DFT results

With r2SCAN+rVV10, we obtain for Pnma SrY₂O₄ (001) on a Fd3̄m Si (111) substrate a d_min (film–substrate) of 1.74 Å. With r2SCAN+rVV10, we obtain for Cmcm YGe (111) on a R3̄m Ba₃Nb₂O₈ (011̄5) substrate (remark: this method failed a lab check: work of separation) a work of separation W_sep of 1.34 J/m2. Calculations on P4/mbm Ta₃B₂ (100) on a Fm3̄m SnTe (100) substrate with r2SCAN+rVV10 (remark: this method failed a lab check: work of separation) yield a work of separation W_sep of 2.92 J/m2. Calculations on I4/mmm NbGa₃ (101) on a R3̄m B (112̄0) substrate with r2SCAN+rVV10 yield a d_min (film–substrate) of 2.13 Å and a dipole-induced potential shift at the interface of 0.715 eV.